| Crystal | Case | Functional | Remark | Zn 2p chemical shift in binding energy, referenced to the average of all Zn sites in the defect-free film [eV] |
|---|---|---|---|---|
| amorphous In-Zn oxide (In:Zn = 1:5) | Zn atom (neighbours O at 1.92, 1.94 and 1.95 Å; H at 1.71 Å; nearest metal Zn at 2.92 Å; 1.71 Å from the defect) at interstitial H (charge -1; as H on metal; nearest metals Zn at 1.7 Å, Zn at 1.7 Å, Zn at 1.7 Å, Zn at 3.3 Å and Zn at 3.4 Å) | LAK ΔSCF on r2SCAN geometries | not checked against measurements; a learned potential made the glass; usually not the lowest form at this charge; without the cell's charged background, about 0.2 eV higher per unit of positive charge | -0.33 |
| amorphous gallium-zinc oxide (1:1 Ga:Zn) | Zn atom (with a share of the trapped electrons; neighbours O at 1.93, 2.01 and 2.05 Å; nearest metal Ga at 2.50 Å; 2.74 Å from the defect) at interstitial H (charge -1; as a hydroxyl; nearest metals Zn at 2.4 Å, Zn at 2.4 Å, Zn at 2.6 Å, Zn at 2.7 Å and Zn at 3.2 Å) | HSE06 ΔSCF on r2SCAN geometries | not checked against measurements; a learned potential made the glass; metals trap two of the electrons; includes a lasting rearrangement of the glass; without the cell's charged background, about 0.2 eV higher per unit of positive charge | -0.48 |